| formula | symmetry | system | method | remark | result |
|---|---|---|---|---|---|
| vapor-phase conversion of CuCl into CuH(NH2)Cl via NH3 oxidative addition | - | - | PBE0-D3(BJ)//ωB97X-D3(BJ) | the same calculation in ωB97M-V missed its lab check on activation energies | TS enthalpy relative to isolated reactants (triplet surface, T = 298 K) 241.0 kJ/mol |
| amorphous InGaZnO4 | - | In atom (bonded to 5 O and 1 H; to 5 O without the defect; 2.02 Å from the defect) at interstitial H (charge -1; as H on metal; nearest metals In at 1.8 Å, In at 2.0 Å, Ga at 3.0 Å, Ga at 3.0 Å and In at 3.1 Å) | r2SCAN meta-GGA | not checked against measurements; a learned potential made the glass; usually not the lowest form at this charge; includes a lasting rearrangement of the glass; without the cell's charged background, about 0.2 eV higher per unit of positive charge; with the core hole its sign may differ | In 1s BE shift (initial state only) vs. mean In BE of the defect-free film -0.42 eV; change in the atom's initial-state In 1s binding energy on introducing the defect -0.28 eV |
| 4H-SiC(0001) surface with one OH bonded to each topmost Si atom | - | C atom (in C6H18HfN3; bonded to 3 H and N; one of 6 alike) of the adsorbed product of the step O-H* + Hf(NMe2)4 → O-Hf(NMe2)3* + HNMe2, areal coverage of 1.02 per square nanometer | HSE06 ΔSCF on r2SCAN+rVV10 geometries | its lab check passed, but had no case like this; an idealized termination; the product may have lower forms | C 1s binding energy (referenced to the vacuum level of the adsorbate-free surface, calibrated to one measured line) 290.03 eV; C 1s chemical shift referenced to the substrate's own C 1s line 2.18 eV |
| Si (silicon) | - | point defect Pd_Si, charge +1, spin 1/2, about C3v symmetry, nucleus: Si with 3 Si at 2.34 to 2.38 Å and 1 Pd at 2.38 Å, 3.99 Å from the atom with the most spin, mean of 3 alike | HSE06 hybrid DFT | rough, as it's sensitive to the k-mesh; the isotropic part lacks core polarization | isotropic HFCC of ²⁹Si -8.52 MHz; ²⁹Si dipolar hyperfine coupling T (A∥ = a_iso + 2T) -3.94 MHz |
| gaseous SbHBr | - | name: bromohydridoantimony | binary-encounter-Bethe (BEB) theory on Hartree-Fock orbitals with an ωB97M-V threshold | not checked against measurements | electron-impact TICS at 10 eV 0.264 Å²; electron-impact TICS at 12 eV 0.937 Å²; electron-impact TICS at 15 eV 2.73 Å²; electron-impact TICS at 20 eV 5.14 Å²; electron-impact TICS at 30 eV 7.85 Å²; electron-impact TICS at 50 eV 9.31 Å² |
| AlN(10-10) fully covered by NH2 on the top Al sites and H on the top N sites, one per site | - | reaction N-H* + N-AlEt2* → (N)2AlEt* + C2H6 (later ligand exchange; following N-H* + AlEt3 → N-AlEt2* + C2H6; the grafted Al is bonded to one N and one NH2 of the surface), surface supercell of 0.93 nm² | transition-state theory on RPBE//r2SCAN+rVV10 | r2SCAN+rVV10 missed its lab check on barriers; a higher saddle may lie on the way; a lower path may exist | common logarithm of the reaction rate constant over the barrier (s⁻¹) at T = 100 °C -3.7; common logarithm of the reaction rate constant over the barrier (s⁻¹) at T = 200 °C -0.2; common logarithm of the reaction rate constant over the barrier (s⁻¹) at T = 300 °C 2.0; common logarithm of the reaction rate constant over the barrier (s⁻¹) at T = 400 °C 3.6 |
| Si0.5Ge0.5(100), with OH on each dimer's Si and H on its Ge, on alternate sides of the row | - | surface O atom (bonded to Si, and to Si of the adsorbate; 0.1 Å above the adsorbate-free surface's top heavy atom) beside the adsorbed product of the step O-H* + SiMe3(NMe2) → O-SiMe3* + HNMe2, coverage 0.82 per nm² | HSE06 ΔSCF on r2SCAN+rVV10 geometries | its lab check passed, but had no case like this; one random arrangement of the alloy; the product may have lower forms | O 1s binding energy (referenced to the vacuum level of the adsorbate-free surface, calibrated to one measured line) 535.73 eV |
| Ta (tantalum) | Im-3m, no. 229 | stretched along [210], otherwise unconstrained | r2SCAN meta-GGA | - | interatomic distance for the most elongated Ta–Ta neighbor pair under 0% tensile strain 3.303 Å; interatomic distance for the most elongated Ta–Ta neighbor pair under 1% tensile strain 3.331 Å; interatomic distance for the most elongated Ta–Ta neighbor pair under 2.5% tensile strain 3.374 Å; interatomic distance for the most elongated Ta–Ta neighbor pair under 5% tensile strain 3.446 Å; interatomic distance for the most elongated Ta–Ta neighbor pair under 7.5% tensile strain 3.519 Å; interatomic distance for the most elongated Ta–Ta neighbor pair under 10% tensile strain 3.595 Å |
| W_Pt in free-standing monolayer 1T-PtSe2 | - | - | r2SCAN+rVV10 | a lower bound, as the guest's own compounds aren't counted; not checked against measurements | energy of formation when neutral, platinum-rich, taking tungsten from its bcc crystal 1.29 eV; energy of formation when neutral, selenium-rich, taking tungsten from its bcc crystal 0.23 eV |
| C absorbed interstitially just under the (10-10) surface of Ru | - | 1.4 × 10¹⁴ C atoms/cm², most stable position down to a depth of 2.15 Å | rev-vdW-DF2 | this method missed its lab check on pure metals | carbon absorption energy from CH4 gas with release of 2 H2 to the gas phase (positive = endothermic) 2.18 eV; energy referenced to carbon adsorbed on the surface 0.74 eV |
| ferroelectric orthorhombic hafnium oxide | - | point defect Si_O, at the 4a Wyckoff position with 3 Hf + 1 O neighbours, average distance 2.21 Å | DD-RSH-CAM | an unsure finite-size correction | (6+/2+) charge transition level above the VBM 4.23 eV; (6+/2+) charge transition level below the CBM 2.87 eV |
| gas-phase reaction TePh2 → TePh + Ph | - | - | a collision-limit estimate on r2SCAN-D4//PBE0-D3(BJ) | not checked against measurements | log10 k∞ (s⁻¹), upper bound, 200 °C -7.8; log10 k∞ (s⁻¹), upper bound, 300 °C -3.1; log10 k∞ (s⁻¹), upper bound, 400 °C 0.2 |
| gas-phase dissociative ionization e⁻ + Si(OH)(OtBu)2 → Si(OH)(OtBu) + OtBu⁺ (rearranged) + 2 e⁻ | - | - | ωB97M-V//ωB97X-D3(BJ) | not checked against measurements | thermodynamic threshold energy at 0 K 8.59 eV |
| Ti(CH3)Cp2 adsorbed on Si-terminated C54-TiSi2(111) | - | - | RPBE//rev-vdW-DF2 | the same calculation in rev-vdW-DF2 missed its lab check; some starts fell apart, so it may be short-lived | reaction energy of formation from solid titanium, gaseous CH4 and gaseous H2 12.51 eV |
| gas-phase reaction La(OMe)3 → LaH(OMe)2 + HCHO | - | - | ωB97M-V//PBE0-D3(BJ) | not checked against measurements; the saddle lies below the separated products; a lower saddle may have been missed | single-step enthalpy barrier at 298 K 193.5 kJ/mol; single-step Gibbs free energy barrier at 298 K and 1 bar 193 kJ/mol; single-step Gibbs free energy barrier at 500 K and 1 bar 192 kJ/mol; single-step Gibbs free energy barrier at 700 K and 1 bar 191 kJ/mol |
| reaction MoOCl4(g) + 3 HCOOH(g) → Mo(s) + 3 CO2(g) + 4 HCl(g) + H2O(g) | - | - | rev-vdW-DF2 | this method missed its lab check, putting depositions too far uphill | ZPE-uncorrected reaction energy (electronic energies only) 0.84 eV; Gibbs free energy change at 200 °C for gaseous reactants and products each at 1 bar -1.94 eV; Gibbs free energy change at 300 °C for gaseous reactants and products each at 1 bar -2.44 eV; Gibbs free energy change at 400 °C for gaseous reactants and products each at 1 bar -2.94 eV |
| aqueous peracetic acid oxidation of the Si-Ge bond in a Si(OSiH3)3-GeH3 cluster representing SiGe with a native oxide layer | - | 3 more waters included explicitly, 1 mol dm⁻³ etchant, oxidation proceeds stepwise | PBE0-D3(BJ)/SMD//B3LYP-D4 | this method missed its lab check | ΔG(separated reactants → reactant complex) at 25 °C 26.2 kJ/mol; Gibbs energy of the addition intermediate at 25 °C measured from the isolated reactants 73.3 kJ/mol; Gibbs energy of the second transition state relative to the separated reactants (Ge-O forms, Si-Ge breaks, O-O breaks and 2 H transfers, 25 °C) 76.8 kJ/mol; Gibbs free energy of the product complex relative to the separated reactants at 25 °C -437.1 kJ/mol |
| the gas-phase dissociative electron attachment e⁻ + GaH(NMe2)2 → GaH(NMe2)⁻ + NMe2 | - | - | B2GP-PLYP-D3(BJ)//ωB97X-D3(BJ) | not checked against measurements | thermodynamic threshold energy at 0 K 2.01 eV |
| gaseous SeO2Br⁺ | - | singlet, rearranged, cation of: bromodioxoselenium | ωB97X-D3(BJ) | - | zero-point vibrational energy (ZPVE) 0.201 eV |
| non-defect Al-O bond near the interface of a-In3GaZn2O8 covered by a-Al2O3 | - | 0.0 Å into the amorphous Al2O3 from interface 1, total charge 0, reaction: among the atoms of Al-O + HF, a step that breaks Zn-O, Zn-O, O-H, O-Al and Al-O and forms Ga-O, Zn-O, Zn-O, Zn-O, O-H and Al-O | r2SCAN + harmonic transition-state theory | one path at one site in one model; a more direct path may be much lower; may include a change elsewhere in the stack; only H's modes are counted; no tunnelling; not checked against measurements | kH/kD for the forward reaction at 125 °C 3.2; kH/kD for the forward reaction at 400 °C 2.1; factor by which the reverse reaction is faster with hydrogen than with deuterium at 125 °C 3.3; factor by which the reverse reaction is faster with hydrogen than with deuterium at 400 °C 2.2 |
| the aqueous reaction H2O + Si(OH)3(SnH3) → Si(OH)4 + SnH4 | - | undissociated molecules at 1 mol/L in pure water, no explicit solvent | LC-ωPBE-D3(BJ)/SMD//B3LYP-D4 | checked against only a few measurements | ΔG of reaction (25 °C) -100.3 kJ/mol |
| the reaction 2 CoSi(s) + Si2H6(g) → 2 CoSi2(s) + 3 H2(g) | - | - | RPBE//rev-vdW-DF2 | not checked against measurements | ZPE-uncorrected reaction energy (electronic energies only) -0.42 eV; Gibbs free energy change at 200 °C for gaseous reactants and products each at 1 bar -1.42 eV; Gibbs free energy change at 300 °C for gaseous reactants and products each at 1 bar -1.60 eV; Gibbs free energy change at 400 °C for gaseous reactants and products each at 1 bar -1.79 eV |
| H atom loss from gaseous CHFBr to form CFBr | - | - | PBE0-D3(BJ)//ωB97X-D3(BJ) | not checked against measurements | 0 K bond dissociation energy 3.39 eV |
| gaseous OSiMe3 | - | name: trimethylsiloxyl radical | CCSD(T)//ωB97X-D3(BJ) | not checked against measurements | VIE 10.27 eV; adiabatic ionization energy (AIE) including structural rearrangement of the cation 6.00 eV; E(neutral) − E(anion) with both at the neutral equilibrium geometry 2.47 eV; vertical detachment energy (VDE) of the anion 3.51 eV |